First-principles data

At the PBEsol on r2SCAN geometries level, Li_i at the (0001) ESF in gallium(III) nitride in P6_3mc (defect charge of +1) (remark: not checked against measurements) shows a segregation energy (on the lowest site in or beside the fault, negative if bound, from the side of the polar fault on which the guest's energy is lower) of -0.208 eV.

At the r2SCAN (VASP) level, Al-site Cd at the (111) ISF in aluminium phosphide in F-43m (defect charge of -1) (remark: not checked against measurements; uncertain by about 0.005 eV from the potential step across the fault) shows a segregation energy (on the site nearest the fault plane, negative if bound, from the side of the polar fault on which the guest's energy is lower) of -0.001 eV and a segregation energy (on the lowest site near the fault, negative if bound, from the side of the polar fault on which the guest's energy is lower) of -0.020 eV.

At the r2SCAN meta-GGA level, Fe substituting for Cu at the (111) coherent twin boundary in copper in Fm-3m (remark: not checked against measurements; an electronic state is unsure) shows a segregation energy (on the site nearest the fault plane, negative if bound) of 0.036 eV and a segregation energy (on the lowest site near the fault, negative if bound) of 0.001 eV.

According to PBEsol on r2SCAN geometries, oxygen on the nitrogen site at the (10-10) inversion domain boundary (IDB*) in indium(III) nitride in P6_3mc (defect charge of +1) (remark: not checked against measurements) has a segregation energy (on the site nearest the fault plane, negative if bound) of -0.156 eV.